Simulation summary

Task: estimate the HSE06 on r2SCAN geometries result for an O atom (bonded to 2 In and 1 Ga; 3.38 Å from the defect) at an O vacancy holding one H (charge +1; as H on metal; the missing O was bonded to 3 In and 1 Zn; nearest metals In at 1.8 Å, In at 2.5 Å, In at 2.8 Å, In at 2.9 Å and Zn at 3.0 Å) in reduced-density amorphous InGaZnO4 (ρ = 5.53 g cm⁻³) (remark: such values missed their lab check; a learned potential made the glass).
Answer: ¹⁷O C_Q 5.84 MHz